Calculated properties

HSE06 on r2SCAN geometries gives an In atom (bonded to 6 O at 2.11 to 2.37 Å) in reduced-density amorphous InGaZnO4 (ρ = 5.24 g cm⁻³) (melt-quench model no. 1, without defects) (remark: such values missed their lab check, which had only other elements; a learned potential made the glass) a quadrupole coupling C_Q of ¹¹⁵In of -152 MHz.